| formula | system | theory | remark | reaction energy from the separated reactants to the adsorbed products [eV] |
|---|---|---|---|---|
| bare Ru(0001) | reaction [C2H3O2]* + HfCl4 → Cl* + [C2H3O2]HfCl3* at a full inhibitor layer of acetic acid (bound by AcOH → C2H3O2* + ½ H2; 7.6 per nm²), 1.57 nm² cell | r2SCAN+rVV10 | not checked against measurements; a chelated product may be lower; a product has no bond to the surface, and might desorb | -0.67 |